Computed values

Formula & Symmetry & Case & Functional & Remark & Result \\
\hline
rhombohedral platinum palladium germanide (Pt$_{2}$PdGe$_{4}$) & R$\bar{3}$m, #166 & (11$\bar{2}$0) surface, 6.0 Å thick film & AM05 & - & average DOS within approximately ±0.2 eV of the Fermi level 0.467 states/eV per atom \\
ZrTeS$_{4}$ & - & neutral antisite Te on the Zr sublattice in a sheet, supercell size: 36 atoms & r²SCAN & - & vertical height h between the lowest and highest atoms 3.090 Å; average displacement of first-nearest-neighbor atoms away from the defect site 0.075 Å; largest displacement of a host atom 0.093 Å \\
Pt2GeSi2 & P21/m & (010) surface, 5.4 Å film & GGA-PBEsol & - & average DOS within approximately ±0.2 eV of the Fermi level 0.394 states/eV per atom \\
Y3CuAl3Si2 & P-62m & - & GGA-PBEsol & - & ΔE$_{f}$ -0.69 eV per atom \\
tetragonal YbBi$_{2}$O$_{4}$I & P4/mmm, #123 & neutral Yb vacancy, 32-atom supercell, referenced to the pure elements & HSE & doubtful: it includes the strain energy of another functional's geometry & ΔE$_{f}$ 11.89 eV \\
cubic intermetallic Sr$_{2}$Ir (110) surface & Fm$\bar{3}$m, #225 & 7.6 Å thick film & r²SCAN & - & surface energy γ 0.71 J/m^2 \\
Co2Ag2Cu3 & C2/m & (001) surface, 11.8 Å film & optPBE-vdW & doubtful: it includes the strain energy of another functional's geometry & surface energy γ 1.11 J/m^2 \\
naquite (FeSi) & - & (001) surface, 6.6 Å thick film & HSE & doubtful & work function Φ 4.18 eV \\
trigonal ScGe$_{2}$BiSe$_{5}$ & P3m1, #156 & substitutional Ag on the Ge site (site 2 of 2), sublattice concentration 1/8 & HSE & doubtful: it includes the strain energy of another functional's geometry & substitutional energy -0.04 eV \\
triclinic Hf$_{4}$SSe$_{4}$Te$_{3}$ & P1, #1 & neutral Se vacancy (site 2 of 4), 24-atom supercell, referenced to the pure elements & r²SCAN+D3(BJ) & - & ΔE$_{f}$ 4.28 eV \\
MgMnAu2 & - & (110) film, about 9 Å thick, with Cd for the outermost Mg & N12 & - & calculated E$_{gap}$ 0.00 eV \\
Ga3AlBAs5 & Cm & (010) surface, 7.7 Å film & HSE & - & mean NN distance 2.284 Å; film thickness (nucleus to nucleus) 6.506 Å; minimum interatomic distance 2.039 Å \\